NiBaSi (100) surface [#129], film thickness 12.0 Å
functional: optB88-vdW
remark: doubtful: it includes the strain energy of another functional's geometry
surface energy: 1.0 J/m²

Ga₆N₂As₃Sb [#25]
functional: r²SCAN+SOC
theoretical band gap: 0.0 eV

In₄PAs₂Sb [#121]
functional: r²SCAN+D3(BJ)
remark: doubtful: the gap is so narrow that the bands may be inverted
hole mass (harmonic mean over directions): 0.060 m_e

InLa₂ (010) surface [#62], film thickness 11.1 Å
functional: r²SCAN+SOC
work function: 3.1 eV

PdSr₂O₄ [#55]
functional: r²SCAN+D3(BJ)-ATM
mean electron mass: 1.63 electron masses

SnRu₂Mg₂, film, in (100) orientation,, ≈10-Å-thick layer with the outermost Mg substituted by Zn, indices in the ordered crystal's lattice basis
functional: PBEsol+DMFT
largest lasting moment of a d shell in the paramagnet: 0.552 μB
largest instantaneous moment of a d shell: 1.536 μB
mass enhancement of the quasiparticles: 1.435

FeCa₃N₃ [#176], Caᵢ[0], 28-atom cell, μi = μi(pure element)
functional: r²SCAN+rVV10
defect formation energy: 0.9 eV

V5InC2 [Immm]
functional: r²SCAN+D3(BJ)
density of states within about 0.4 eV of the Fermi level: 0.570 states/eV per atom

Zn₃CuSc₃Si₂ [#157], Ga_Si, substituted fraction x = 1/6
functional: r²SCAN
lattice constant a: 6.461 Å
lattice constant c: 4.047 Å
mean distance from the doped site to its 9 nearest neighbours: 2.716 Å
change in volume per atom: 0.631 %

Cu4As [I4/m], (110) surface, 4.1 Å film
functional: DFT-LDA
work function: 4.6 eV

Ti2WRh, (110) film, about 9 Å thick
functional: HSE
density of states within about 0.2 eV of the Fermi level: 0.709 states/eV per atom

scandium arsenate [#14]
functional: GGA-PBEsol
onset of strong absorption (10 per μm): 3.484 eV
reflectance at 589 nm: 16.76 %
refractive index at 589 nm: 2.386
extinction coefficient at 589 nm: 0.001
refractive index at 193 nm: 2.057
extinction coefficient at 193 nm: 0.959

AuZr₂HfN [#123]
functional: GGA-PBEsol
theoretical band gap: 0.0 eV

Sc₃SiSe (001) surface [#11], film thickness 15.1 Å
functional: r²SCAN
density of states within about 0.2 eV of the Fermi level: 0.616 states/eV per atom

CsCl-type ZnYb
functional: OFR2
density of states within about 0.4 eV of the Fermi level: 0.549 states/eV per atom

Fe₃Ge (110) surface [#225], film thickness 6.0 Å
functional: GGA-PBEsol
remark: doubtful
spin polarisation near the Fermi level: -36.60 %

Al₂InNP₂ (100) surface [#44], film thickness 3.8 Å
functional: HSE
theoretical band gap: 3.3 eV

Y₄Sb₃S [#65], Yᵢ[0], 32-atom cell, μi = μi(pure element)
functional: vdW-DF2
remark: doubtful: it includes the strain energy of another functional's geometry
defect formation energy: 4.3 eV

WVNbTa, film, in (110) orientation,, thickness: approx. 11 Å
functional: HSE
work function: 4.8 eV

Hf₃Sc₂YN₆ [#12]
functional: BEEF-vdW
remark: doubtful: it includes the strain energy of another functional's geometry
energy of formation: -1.8 eV per atom

V3Cr2Ru [P4/mmm], (110) surface, 8.2 Å film
functional: r²SCAN
mean distance to the nearest neighbour: 2.453 Å
distance between the film's outermost nuclei: 6.128 Å
shortest distance between two atoms: 2.408 Å

lithium bromide, film, in (112̄0) orientation,, thickness ~8 Å, I replacing the outermost Br atoms
functional: GGA-PBEsol
ionization potential: 6.8 eV

Cu5Hg2Al [Fmmm]
functional: PET-OMAD-S (machine-learned potential)
remark: doubtful
volume: 14 Å³ per atom

Ti2Rh [I4/mmm], (001) surface, 4.8 Å film
functional: r²SCAN
density of states within about 0.2 eV of the Fermi level: 1.512 states/eV per atom